Calculated properties

At the r2SCAN level, In substituting for Si (site 4 of 4) in MoSi2C3 (P3m1) (25% In) shows a lattice constant a of 3.165 angstrom, a unit-cell edge length c of 16.64 angstrom, a mean dopant-site bond length (CN = 4) of 2.166 angstrom and a lattice volume change on a per-atom basis of 8.140 %. At the PBE level, Ga3Al2N5 (I-4m2, tetragonal) shows a lattice constant a of 3.178 angstrom and a unit-cell edge length c of 22.40 angstrom. According to PBEsol, ZrTiO4(001) (I41/a, tetragonal) (10.4 Å film) has a CBM depth below vacuum of 4.34 eV. According to PBEsol, Sc2AlN3 (P-3m1, trigonal) has a lattice constant a of 3.078 angstrom and a unit-cell edge length c of 7.485 angstrom. At the PBE level, a neutral vacancy (V_Sn) in gray tin (Sn) (32-atom cell) shows a mean density of states in a window of roughly ±0.4 eV centred on E_F of 0.351 states/eV per atom. According to HSE06, Zn2SeS(100) (Pmn21, orthorhombic) (7.8 Å film) has a calculated E_g of 3.60 eV. According to PBEsol, a neutral Li vacancy (V_Li) (9-fold site) in Li3Bi (P63/mmc, hexagonal) (24-atom cell, Li-rich) has a formation energy E_f of 1.40 eV. At the PBEsol level, GaSb(110) (4.3 Å film) shows a surface energy σ of 0.47 J/m². At the PBEsol level, NaLi3H4 (Pm-3m, cubic) shows a max. Γ phonon freq. (computed cell) of 1143 cm^-1 and a mixing energy relative to LiH and NaH in the Fm-3m structure of 57.98 meV/atom. When bulk Bi2Te3 (R-3m) is measured, the smallest direct gap is 0.18 eV. At the PBE+rVV10L level, a two-dimensional crystal of Bi2Te3 (R-3m, rhombohedral) (3 layers) shows a calculated minimum direct band gap of 0.464 eV. At the GFN1-xTB (tight binding) level, Si7C (P3m1) shows an average volume per atom of 19.3 Å^3/atom. At the optB88-vdW level, the (010) surface of MgCd3O4 (Amm2) (4.3 Å film) (remark: doubtful: it includes the strain energy of another functional's geometry) shows a surface energy σ of 2.15 J/m². At the PET-OMAD-S (machine-learned potential) level, SnGeSeTe (R3m) shows a min. optical phonon freq. at Γ (imag. as negative) of 60.03 cm^-1. At the LDA level, a neutral S-on-Se antisite (S_Se) in a sheet of In2SeS (36-atom cell) (remark: doubtful) shows a VBM depth below vacuum of 6.45 eV. At the r²SCAN+D3(BJ) level, a two-dimensional crystal of CdSiS3 (P3m1, trigonal) (1 layer) (remark: doubtful: it includes the strain energy of another functional's geometry) shows a cleavage energy of 0.40 J/m². According to r2SCAN, a neutral In vacancy (4-fold site) in In2CS (P3m1) (36-atom cell) (remark: doubtful: the moment doesn't fit the electron count, so bands are partly filled on this k-mesh) has a net spin magnetic moment per cell of 1.222 μ_B and a maximum spin magnetic moment on a single atom of 0.662 μ_B. As measured, Mg0.5Zn0.5O (alloy) has a band gap of 4.5 eV (film). According to PBEsol, Al at the Zn position (Al_Zn) in MgZnO2 (P3m1, trigonal) (1 in 9) has a calculated maximum gap around the Fermi energy of 1.767 eV and a calculated ε(lowest unoccupied) − ε(highest occupied) of 0.000 eV. At the PBE level, a film, in (010) orientation, of PdNiSi2 (about 11 Å thick (on the ordered crystal's own axes), with Ge for the outermost Si) shows a mean density of states in a window of roughly ±0.2 eV centred on E_F of 0.470 states/eV per atom. According to r2SCAN, a (100) slab of lautite (CuAsS) (Pnma, orthorhombic) (11.3 Å film) has a CBM depth below vacuum of 4.12 eV. At the PBEsol level, Ba3GaN3(0001) (P63/m, hexagonal) (5.7 Å film) shows a CBM depth below vacuum of 1.95 eV. According to PBE+D3(BJ), a two-dimensional crystal of CdZnCl4 (C2/m, monoclinic) (2 layers) has an average nearest-neighbor distance ⟨d_NN⟩ of 2.513 angstrom, a z_max − z_min of the atomic positions of 8.763 angstrom and a mean spacing of neighbouring layers of 5.881 angstrom. According to MEAM (force field), CoCu(100) (C2/m, monoclinic) (12.3 Å film) has a surface energy σ of 1.41 J/m². At the PBEsol level, TiMoSi4(110) (F222, orthorhombic) (4.1 Å film) (remark: doubtful: it includes the strain energy of another functional's geometry) shows a surface energy σ of 2.49 J/m². When Ni (Fm-3m) is measured, the mean surface energy is 2.28 J/m² (crystal-vapor). According to EAM (force field), Ni(111) (22.3 Å film) has a surface energy σ of 1.44 J/m².